Calculated properties

Al5Ga3N4P4 [P1] by evGW0@PBEsol -> theoretical band-gap energy 1.16 eV
Ti6Ni7 [R-3m], (10-11) surface, 4.0 Å film by HSE06 -> theoretical band-gap energy 0.00 eV
Y2ZrZn3 [P-3m1], (10-10) surface, 8.4 Å film by r²SCAN+SOC -> theoretical band-gap energy 0.00 eV
tetragonal Zn3BN3 [No. 123] by HSE06 -> theoretical band-gap energy 0.00 eV
monoclinic SnSTe [No. 14] by LDA -> theoretical band-gap energy 0.88 eV
tetragonal CaGa2SiN4 (100) surface [No. 121], 12.3 Å thick layer by PBEsol -> theoretical band-gap energy 0.48 eV
trigonal KAgReCl6 [No. 149] by AM05 (remark: doubtful) -> theoretical band-gap energy 0.72 eV
YNi2Zn4, thin (100)-oriented layer, ≈10-Å-thick layer with the outermost Zn substituted by Hg, indices in the ordered crystal's lattice basis by mBEEF -> theoretical band-gap energy 0.00 eV
CoGa2Al6 [P-62m], (10-10) surface, 5.9 Å film by PBEsol+DMFT -> theoretical band-gap energy 0.00 eV
monoclinic HfSn2PtSe8 [No. 8] by HSE06+D3 -> theoretical band-gap energy 1.24 eV
Ta2WCo9 [P-3m1], (0001) surface, 12.4 Å film by HSE06 -> theoretical band-gap energy 0.00 eV
CdO [I4/mcm], (110) surface, 10.8 Å film by HSE06 -> theoretical band-gap energy 1.29 eV; vs experimental value: CdO (Fm-3m): optical gap 2.3 eV (undoped)
tetragonal CoPdP [No. 129] by LDA -> theoretical band-gap energy 0.00 eV
RuRhAl4 [Cmmm] by PBEsol+DMFT -> theoretical band-gap energy 0.00 eV
Sc2ZnAl [P4/mmm], (110) surface, 4.7 Å film by r2SCAN -> theoretical band-gap energy 0.00 eV
tetragonal BaSn2Ge2 (100) surface [No. 139], 9.8 Å thick layer by r2SCAN -> theoretical band-gap energy 0.00 eV
Hf2STe3 [C2/m], sheet, 2 layers by HSE12 (remark: doubtful) -> theoretical band-gap energy 0.37 eV
orthorhombic Cu2SiSe3 [No. 44] by HISS (remark: doubtful) -> theoretical band-gap energy 0.84 eV
trigonal HfWN (11-20) surface [No. 156], 6.2 Å thick layer by HSE12s+SOC -> theoretical band-gap energy 0.00 eV
orthorhombic TaNbRu [No. 42] by HSE06 -> theoretical band-gap energy 0.00 eV
TiIn, thin (001)-oriented layer, ~10 Å thick ({10-10} of the parent hexagonal lattice), outermost In replaced by Au by HSE06 -> theoretical band-gap energy 0.00 eV
tetragonal Ti2RuNi2Al5 [No. 123] by HSE06 -> theoretical band-gap energy 0.00 eV
Mg2C3 [Pnnm], (100) surface, 7.9 Å film by LDA -> theoretical band-gap energy 0.54 eV
trigonal YInSnBr6 [No. 149] by SOGGA -> theoretical band-gap energy 2.63 eV
triclinic Zn4Hf3SnO12 [No. 2] by DSH -> theoretical band-gap energy 5.15 eV
tetragonal ZrTiSi2O8 [No. 82] by BLYP -> theoretical band-gap energy 2.48 eV
orthorhombic NaCaClBr2 [No. 63] by HSE06 -> theoretical band-gap energy 5.43 eV
CdHg2S3 [Imm2], (100) surface, 8.3 Å film by r2SCAN -> theoretical band-gap energy 1.30 eV
rhombohedral Ag6AsPO8 [No. 146] by mBJ -> theoretical band-gap energy 1.69 eV
cubic BaPdGa (001) surface [No. 198], 10.2 Å thick layer by HSE06 -> theoretical band-gap energy 0.00 eV
tetragonal RaZnPF (101) surface [No. 129], 7.6 Å thick layer by HSE06 -> theoretical band-gap energy 1.81 eV
YSc2InC [P4/mmm] by HSEsol -> theoretical band-gap energy 0.00 eV